{"formula": "gaseous PtCpMe3", "case": "name: (cyclopentadienyl)trimethylplatinum", "xc": "ωB97X-D3(BJ)", "length of the shortest bond between central Pt and ligand C [angstrom]": 2.047, "maximum Pt–C distance (central atom to ligand) [angstrom]": 2.328, "angle between two Pt–C bonds [degrees]": 86, "carbon–platinum–cyclopentadienyl angle [degrees]": 128}